Compound	Case	Theory	Remark	Ionization energy [eV]
SnGeS₃	two-dimensional (2D) nanosheet, both in-plane lattice constants changed by +3%	DFT (LDA)	-	5.86
InSe	two-dimensional (2D) nanosheet, uniaxial ε = +1.6% along the shortest lattice translation	DFT (r2SCAN)	-	6.18
Hg₆TeS₃Se₂	two-dimensional (2D) nanosheet, both in-plane lattice constants changed by +1.6%	SCAN	doubtful	5.53
GeBiSbTe₄	two-dimensional (2D) nanosheet	rev-vdW-DF2	-	5.21
TiCl3	sheet, +4% uniaxial strain along a shortest lattice vector, other dimensions held	DFT (r2SCAN)	-	5.73
NpSeO₅	two-dimensional (2D) nanosheet	PBEsol+U+D3(BJ)	-	7.34
CdCl2	sheet	hybrid DFT (HSE06)	-	8.90
Sn₄Se₃Te	two-dimensional (2D) nanosheet, both in-plane lattice constants changed by +2.25%	HSE12s	-	4.93
SnMgSSe	two-dimensional (2D) nanosheet	vdW-DF-cx	doubtful	5.84
WMoS₄	two-dimensional (2D) nanosheet	HSEsol	-	6.29
AlOCl	two-dimensional (2D) nanosheet	DFT (PBEsol)	-	7.84
GeSb₂Te₄	two-dimensional (2D) nanosheet, uniaxial ε = -1% along the shortest lattice translation	DFT (LDA)	doubtful	5.18
SnPbSe2	sheet	PBEsol+D3(BJ)	doubtful	5.45
FeCl₃	two-dimensional (2D) nanosheet	DFT (PBEsol)	not the ground state	7.00
Mo₂S₃Te	two-dimensional (2D) nanosheet	DFT (PBEsol)	doubtful	6.05
HfSn₂S₆	two-dimensional (2D) nanosheet, both in-plane lattice constants changed by +1.2%	DFT (r2SCAN)	-	7.04
Pb2SeTe	sheet	DFT (PBEsol)	doubtful	4.42
WMoO6	sheet	DFT (LDA)	doubtful	8.28
Cs₂O	two-dimensional (2D) nanosheet	hybrid DFT (HSE06)	-	2.36
Pt₃S₂Te₂Se₂	two-dimensional (2D) nanosheet, both in-plane lattice constants changed by +1%	DFT (PBEsol)	-	5.26
BiSb3SeTe5	sheet, +4% uniaxial strain in its plane, at right angles to a shortest lattice vector	rSCAN	doubtful	5.25
CrOCl	two-dimensional (2D) nanosheet	DFT (PBEsol)	-	5.55
Hf₂S₃Se	two-dimensional (2D) nanosheet	DFT (LDA)	-	6.21
ZnI₂	two-dimensional (2D) nanosheet	DFT (r2SCAN)	-	6.43